Simulation summary

With HSE, we obtain for Ge on the Al site in AlAs (in the q = +1 charge state) a radial distance R of the 4 nearest As atoms from Ge of 2.46 Å and a Ge–As stretching force constant for the 4 nearest As neighbors of 6.5 eV/Å². Calculations on Ge on the In site in InAs (in the q = +1 charge state) with GGA-PBEsol yield a radial distance R of the 4 nearest As atoms from Ge of 2.50 Å.